DFT results

Ti₂VO₅ (C2/c)
functional: r²SCAN+U
site magnetic moment (max.): 2.01 μ_B
saturation magnetic polarisation Js: 0.00 T
energy gain of the FM state over the most stable alternative spin configuration: -3 meV per magnetic atom

Ag₂Se (Fm-3m)
functional: DFT (r2SCAN)
E_form: -0.09 eV per atom
measured: Ag2Se (P212121): formation enthalpy = -37.67 kJ/mol

VSb₂ (Pnnm), double counting: fixed, kelvin: 600
functional: PBEsol+DMFT at 600 K with a fixed double counting
magnetic-ion character at the poorer band edge in DMFT, set to 0 if gapless or if a wide band determines the gap: 0.0 %

LaGdFe₂O₆ (Pmc2₁)
functional: r²SCAN+U
remark: the magnetic order is undecided
magnetic moment: 0.00 μB/atom

BaMgZnBi₂ (Pnma)
functional: r²SCAN+D3
V/N: 31.1 Å3/atom

BaSr3Sb2O (I4mm)
functional: DFT (r2SCAN)
E_form: -1.84 eV per atom

HfZrNb₂Ge (I4/mmm)
functional: DFT (r2SCAN)
E_form: -0.31 eV per atom

LuB₂C₂ (Pbam)
functional: DFT-PBEsol
magnetic moment: 0.00 μB/atom

Na₂FeCuAs₂ (Ibam)
functional: DFT (r2SCAN)
magnetic moment: 0.00 μB/atom

AuTaS3 (Cmcm)
functional: DFT (r2SCAN)
mass density: 8.47 g cm⁻³
energy relative to competing phases: 42 meV atom⁻¹
E_coh: 4.78 eV per atom
DOS(EF): 0.01 per eV per atom

Mn₂PN₃ (P3₁)
functional: r²SCAN+rVV10
site magnetic moment (max.): 3.66 μ_B
saturation magnetic polarisation Js: 0.00 T

KF (Fm-3m)
functional: DFT-PBE
E_form: -2.71 eV per atom
measured: formation enthalpy = -134.46 kcal/mol (rock-salt)

ZnWO4 (P63mc)
functional: DFT-PBE
computed energy gap: 5.06 eV

MgAs₂ (I4₁22)
functional: hybrid DFT (HSE06)
computed Eg (direct): 1.50 eV

Y2Tc3NiP4 (P-4m2)
functional: r²SCAN+rVV10
computed energy gap: 0.00 eV

ilmenite-type MgSiO₃
functional: DFT (r2SCAN)
magnetic moment: 0.00 μB/atom